Simulation summary

MoCu3Te4 (space group P-43m, cubic), neutral Te vacancy, 32 atoms/cell | r2SCAN | mean density of states in a window of roughly ±0.4 eV centred on EF 0.593 states/eV per atom
BaPd2Cu3 (space group P6/mmm, hexagonal), neutral Ba interstitial, 36 atoms/cell | HSE06 | mean density of states in a window of roughly ±0.4 eV centred on EF 0.250 states/eV per atom
TiV3In2 (space group Amm2, orthorhombic) | rSCAN (remark: doubtful: it includes the strain energy of another functional's geometry) | formation energy -0.01 eV atom⁻¹
ZrTi4Fe5 (110) surface (space group P4/mmm, tetragonal), thickness t = 8.4 Å | r2SCAN (remark: doubtful: the cells may be in different spin or electronic states, so their differences needn't come from the stated change) | mean density of states in a window of roughly ±0.2 eV centred on EF 0.831 states/eV per atom
MgSc2Zr (space group P4/mmm, tetragonal), Ti substitutional on Zr, 1 of 8 replaced | PBEsol | mean density of states in a window of roughly ±0.4 eV centred on EF 1.100 states/eV per atom
Hf3TiS5Se3, neutral Hf vacancy (site 2 of 3) in a sheet, 36-atom cell | PBEsol (remark: doubtful) | valence band maximum below the vacuum level 5.71 eV
MnAgAl2 (space group P4/mmm), (110) surface, 7.9 Å film | PBEsol (remark: doubtful) | spin polarization P close to the Fermi level -20.63 %
Ta2VCr (space group P4/mmm, tetragonal) | r2SCAN | mean density of states in a window of roughly ±0.4 eV centred on EF 1.320 states/eV per atom | mixing enthalpy with respect to P4/mmm V3Cr and P4/mmm Ta3Cr 1.994 meV atom⁻¹
Mg2STe (space group R3m, rhombohedral), neutral S vacancy, 64 atoms/cell | r2SCAN50 | computed largest energy gap near the Fermi level 4.019 eV | computed energy gap between occupied and unoccupied states 4.019 eV
MgGa2Al2 (space group I4/mmm), (100) surface, 4.1 Å film | r2SCAN+SOC (remark: doubtful) | E_vac − EF 4.18 eV
Ni2ZnSn4 (space group C2/m, monoclinic) | HISS | V/N 19.1 A^3/atom
CoPtNiAl3 (space group P4/mmm, tetragonal) | r2SCAN | lattice constant a 2.835 Å | c-axis length 18.61 Å
YPtZnAl2 (100) surface (space group I4mm, tetragonal), thickness t = 12.2 Å | r2SCAN | E_vac − EF 4.27 eV
Pb4S3Te (space group Cm, monoclinic) | HSE06 | computed largest energy gap near the Fermi level 0.821 eV | computed energy gap between occupied and unoccupied states 0.821 eV
La2Y2Ge2O (100) surface (space group I4/mmm, tetragonal), thickness t = 11.3 Å | HISS | E_vac − EF 3.07 eV
SrRu2SiP (100) surface (space group I4mm, tetragonal), thickness t = 4.1 Å | HSEsol | computed electronic band gap 0.00 eV